Simulation summary

compound	system	method	remark	result
amorphous phase of In-Ga-Zn-O with 2:1:2 cation stoichiometry	Zn atom (neighbours O at 1.92, 1.96, 1.98 and 2.04 Å; nearest metal Ga at 3.25 Å; 3.1 Å from the defect) at interstitial H (charge +1; as a hydroxyl; nearest metals Zn at 2.4 Å, In at 2.7 Å, In at 2.7 Å, In at 2.8 Å and Zn at 2.9 Å)	r²SCAN	not checked against measurements; a learned potential made the glass; without the cell's charged background, about 0.2 eV higher per unit of positive charge; with the core hole its sign may differ	initial-state ΔBE(Zn 1s) vs. the Zn mean in the defect-free film -0.72 eV; initial-state Zn 1s core-level shift (CLS) from the same atom's binding energy in the pristine structure -0.32 eV
cleavage of the In–As bond by aqueous OH⁻ in the In(OH)$_{2}$(H$_{2}$O)-AsH$_{2}$ cluster model of InAs	4 further explicit waters, etchant at 1 mol/L, hydrolysis	PBE0-D3(BJ)/SMD//B3LYP-D4	this method missed its lab check; the metal has fewer neighbors than in many solids, so may react far more easily than its film; the metal may hold too few waters; ωB97M-V's barriers on metals are below measured ones	Gibbs free energy of activation ΔG‡ at 25 °C for the greatest climb from the reactants or any previously reached minimum 114.2 kJ/mol; log10(k$_{Eyring}$/s⁻¹) per bond at 25 °C with 1 mol/L etchant -7.2
2H-AlN	Ga–Zn defect pair (Ga$_\text{Al}$–Zn$_\text{Al}$), charge 0, spin 1/2, about Cs symmetry, nucleus: Zn with 4 N at 1.96 to 2.21 Å, part of the defect, 2.21 Å from the atom with the most spin	DD-PBE0 on HSE06 geometries	-	zinc-67 nuclear quadrupole coupling constant (NQCC) 54.2 MHz; net spin within the atom's Voronoi cell 0.049 electrons
gaseous SiH3(iPr-amd)	name: (N,N'-diisopropylacetamidinato)silane	binary-encounter-Bethe (BEB) theory on G0W0 levels//ωB97X-D3(BJ)	not checked against measurements	total EI cross section (70 eV) 31.7 Å²; total EI cross section (100 eV) 30.6 Å²; total EI cross section (200 eV) 24.0 Å²; total EI cross section (500 eV) 13.9 Å²; total EI cross section (1000 eV) 8.41 Å²
GaN (hexagonal, P63mc) with 6.25% Pb occupancy on the Ga site (2.7×10²¹ cm⁻³)	periodic array of neutral dopants, at the undoped r2SCAN lattice, no spin-orbit coupling	HSE06 on r²SCAN geometries	not checked against measurements; its carriers are neither clearly free nor bound	ΔE$_{VBM}$ (doped − undoped, lowest sublevel, minority spin) -0.397 eV; minority-spin spectral weight of the lowest VBM sublevel 10 %; shift of the second-lowest minority-spin VBM-derived level upon doping 0.083 eV; minority-spin spectral weight of the second-lowest level of the split valence band edge 83 %
gas-phase conversion of NbCl$_{2}$F$_{3}$ to NbCl$_{3}$F$_{2}$ via protonolysis by HCl with release of HF	-	PBE0-D3(BJ)//ωB97X-D3(BJ)	the same calculation in ωB97M-V missed its lab check on activation energies; the saddle lies below the separated products	H(TS) − H(separated reactants) at 298 K on the singlet (S = 0) surface 18.5 kJ/mol
elementary step *SiF$_{4}$ → *SiF$_{3}$ + *F on the Si/Ti-terminated (131) facet of TiSi$_{2}$ (C54 structure, a < b < c)	-	harmonic transition-state theory on RPBE//rev-vdW-DF2	DFT didn't follow the whole path	log10 k$_{fwd}$ (s⁻¹) at 200 °C 8.0; log10 k$_{fwd}$ (s⁻¹) at 300 °C 8.8; log10 k$_{fwd}$ (s⁻¹) at 400 °C 9.3; log10(k$_{rev}$/s⁻¹) at 300 °C, per site at unit coverages -1.4; reactive sticking coefficient at 300 °C (log10) -6.5
bare monoclinic HfO2(001)	C atom (bonded to 2 H, O and C; one of 4 alike) of intact adsorbed Si(OEt)4, coverage 0.95 per nm²	PBEsol ΔSCF on r²SCAN+rVV10 geometries	its lab check passed, but had no case like this; the surface is metastable, as it has a lower form; partly dissociated, with a bond stretched by over 18%; at best metastable, as a reacted form is lower	C 1s binding energy (referenced to the vacuum level of the adsorbate-free surface, calibrated to one measured line) 291.90 eV